Simulation summary

| crystal | system | method | remark | result |
|---|---|---|---|---|
| otherwise clean InAs(110) | reaction H* + H* → H2(g) (recombinative desorption) at two bonded surface atoms (In-H and As-H), 1.57 nm² cell | transition-state theory on rev-vdW-DF2//r2SCAN+rVV10 | r2SCAN+rVV10 missed its lab check on barriers | log10 k (k in s⁻¹) at 400 °C 4.3; log10 k (k in s⁻¹) at 550 °C 5.9; log10 k (k in s⁻¹) at 700 °C 7.0 |
| Ag(111) (clean surface) | ordered monolayer of the carboxylic acid C7H6O2 (R-COOH → RCOO* + ½ H2, R = phenyl), 3.47 molecules/nm², 1 per cell | BEEF-vdW on rev-vdW-DF2 geometries | this kind of calculation missed its lab check; such changes were mostly too negative | overlayer-induced change in work function ΔW -0.41 eV |
| AlN | Ti$_{\mathrm{Al}}$-Sc$_{\mathrm{Al}}$ associate, charge -1, spin 1, about Cs symmetry, nucleus: Sc with 4 N at 2.05 to 2.09 Å, part of the defect, 2.85 Å from the atom with the most spin | DFT-HSE06 | not checked against measurements | eQV_zz/h at the ⁴⁵Sc nucleus 8.90 MHz; quadrupolar asymmetry parameter η$_{Q}$ 0.53 |
| Ge-doped Σ13 (31$\bar{4}$0)[0001] symmetric tilt grain boundary in hcp Ru | substitutional at the most open Ru site, one solute per 0.83 nm² | DFT-r2SCAN | this method missed its lab check | dopant or impurity segregation energy, bulk Ru substitutional site as zero (negative if trapped) -0.44 eV |
| the gas-phase ligand exchange Ni(CH2CHCH2)Cp + In(CH3)3 → Ni(CH3)Cp + In(CH2CHCH2)(CH3)2 | - | collision-limit rate theory on r2SCAN-D4//ωB97X-D3(BJ) | not checked against measurements; no saddle was found, and the real rate may be far lower; one step's saddle wasn't found in DFT; needs a change of spin, so may be far slower; another path, which needs no crossing of spins, may set the rate | upper limit of log10 of the reaction rate constant in cm³ per molecule per second (S = 1 pathway, 100 °C, P → ∞) -27.4; upper limit of log10 of the reaction rate constant in cm³ per molecule per second (S = 1 pathway, 200 °C, P → ∞) -23.2; upper limit of log10 of the reaction rate constant in cm³ per molecule per second (S = 1 pathway, 300 °C, P → ∞) -20.4; upper limit of log10 of the reaction rate constant in cm³ per molecule per second (S = 1 pathway, 400 °C, P → ∞) -18.5 |
| gas-phase ligand-exchange reaction WO2Cl2 + AlH(CH3)2 → WH(O)2Cl + Al(CH3)2Cl | - | PBE0-D3(BJ)//ωB97X-D3(BJ) | not checked against measurements | molar reaction enthalpy Δ$_{r}$H at T = 298 K -42.0 kJ/mol |
| originally bare wurtzite ZnO(10$\bar{1}$0) on which O has been replaced by 2 F at 0.7 per nm² | recoil ejection of ZnF from the surface, outward-normal kick to the whole ZnF group incl. shared ligands, 2 Zn-O, 1 Zn-F and 1 F-Zn bonds to the surface, Zn 1.36 Å below the highest atom, 1.34 nm² cell, 0 K, one trajectory, 8.314 eV recoil | r2SCAN molecular dynamics | - | m(ZnF) within the atomic spheres at t = 13.54 fs 0.00 μ_B; m(ZnF) within the atomic spheres at t = 24.92 fs 0.00 μ_B; m(ZnF) within the atomic spheres at t = 40.88 fs 0.00 μ_B; m(ZnF) within the atomic spheres at t = 62.09 fs 0.00 μ_B; m(ZnF) within the atomic spheres at t = 88.87 fs 0.21 μ_B; m(ZnF) within the atomic spheres at t = 124.86 fs 0.44 μ_B |
| gaseous H2NCH2CH2NH2 | name: ethylenediamine | G0W0@ωB97X-D3(BJ)//ωB97X-D3(BJ) | - | E$_{B}$ of occupied level 7 (numbered from the HOMO, degenerate levels grouped) 16.9 eV; E$_{B}$ of occupied level 8 (numbered from the HOMO, degenerate levels grouped) 17.3 eV; E$_{B}$ of occupied level 9 (numbered from the HOMO, degenerate levels grouped) 19.9 eV |